Simulation summary

monoclinic HfO2 (space group P21/c), Ta on Hf's site next to Y on Hf's site, charge -1, spin 1/2, about C1 symmetry, nucleus: Hf with 7 O at 2.04 to 2.24 Å, 3.41 Å from the atom with the most spin by HSE06 (remark: hardly checked against measurements for such a metal; the isotropic part lacks core polarization) -> A_iso(¹⁷⁷Hf) 20.8 MHz, ¹⁷⁷Hf anisotropic hyperfine parameter b (A∥ = a + 2b) -0.38 MHz